GGA-PBEsol run on ScInN2 (scandium indium nitride) [P-4m2] finished: calculated band gap = 1.24 eV
CAM-B3LYP+SOC run on Sb2O5 [Fdd2], (001) in-plane biaxial strain of -2% finished: calculated band gap = 5.90 eV [experiment: Sb2O5 (phase not stated): band gap = 3.0 eV (anodic passive film on the metal)]
HSE run on Li3SbTe4 [I-42m] finished: calculated band gap = 1.50 eV
r2SCAN+rVV10 run on Ca2Mg3Pd2 intermetallic [C2/m] finished: calculated band gap = 0.00 eV
PBE0-1/3 run on AgCuCdGeSe4 [I-4] finished: calculated band gap = 2.12 eV
HSE run on ZrTi2MoGe2 (zirconium titanium molybdenum germanide) [P4mm] finished: calculated band gap = 0.00 eV
HSE run on LuPt2Si2 (lutetium platinum silicide) [I4/mmm], cell parameters taken from LuCr2Si2 finished: calculated band gap = 0.00 eV
BEEF-vdW run on Cd2Zn2STe2Se [Pm] (remark: doubtful: the gap is so narrow that the bands may be crossed or inverted) finished: calculated band gap = 0.14 eV
HSE run on HgInAt4 [I-4] finished: calculated band gap = 0.00 eV
HSE06+D3 run on HfS3 (hafnium sulfide) [P2_1/m], +3% [010] uniaxial strain finished: calculated band gap = 2.11 eV [experiment: unstrained HfS3 (ZrSe3 type, P21/m): optical gap = 2.8 eV (optical absorption)]
r²SCAN run on MoGaSb (molybdenum gallium antimonide) [I4mm], cell parameters taken from MoAlSb finished: calculated band gap = 0.00 eV
HSE run on PtZn2Si (platinum zinc silicide) [P6_3/mmc], cell parameters taken from PtZn2Al finished: calculated band gap = 0.00 eV